Calculations on CoBrCl [Pmm2, orthorhombic] with r2SCAN+rVV10 yield an exfoliation energy of 13.2 meV/Å².
With r2SCAN+rVV10, we obtain for magnesium iodide (Mg2I3) [P-31m, trigonal] a net moment of 0.00 μB per atom.